r2SCAN with spin-orbit coupling predicts that PtAs2 [Pa-3] (temperature: 300, doping: 20) has an n-type conductivity mass at 300 K and a doping level of 10²⁰ cm⁻³ of 0.19 m0, a maximum n-type power factor at 300 K (τ = 10 fs) of 5.8 μW/(cm K²), a (S²σ)_max for electron doping along the highest-PF axis (CRTA, τ = 10 fs, T = 300 K) of 5.8 μW/(cm K²), a transport effective mass of holes for p = 10²⁰ cm⁻³ at 300 K of 0.23 m0, a p-type power factor maximised over carrier concentration at 300 K for a 10 fs scattering time of 26.4 μW/(cm K²) and a best-axis power factor S²σ at optimal hole doping at 300 K for a relaxation time of 10 fs of 26.4 μW/(cm K²).
r2SCAN gives Al₃ScC₃ [P6₃/mmc] (temperature: 300, doping: 20) an n-type conductivity mass at 300 K and a doping level of 10²⁰ cm⁻³ of 0.40 m0, a complexity factor N_v*K* at an electron doping level of 10²⁰ cm⁻³ and T = 300 K of 4.6, a maximum n-type power factor at 300 K (τ = 10 fs) of 12.4 μW/(cm K²), a (S²σ)_max for electron doping along the highest-PF axis (CRTA, τ = 10 fs, T = 300 K) of 15.6 μW/(cm K²), an n-type power factor anisotropy at 300 K (best-axis peak over worst-axis value at the same doping) of 2.6 and a transport effective mass of holes for p = 10²⁰ cm⁻³ at 300 K of 0.42 m0.